First-principles data

formula  space group  theory  remark  result
NaNdCoSi  #129  r2SCAN+rVV10  4f moments left out  maximum local moment m_max 0.68 μB; net magnetization 0.00 T; modulus of the electron spin polarization P(EF) 0.00 %; min(E_non-FM) − EFM -17 meV per magnetic atom
Gd4CuHf2O12  #2  r2SCAN  -  maximum local moment m_max 6.85 μB; net magnetization 0.05 T; min(E_non-FM) − EFM -6 meV per magnetic atom
MnCr3O6  P21  r2SCAN  -  maximum local moment m_max 3.20 μB; net magnetization 0.00 T; min(E_non-FM) − EFM -59 meV per magnetic atom
Hf31WO64  #111  r2SCAN  the magnetic order is undecided  maximum local moment m_max 0.93 μB; net magnetization 0.02 T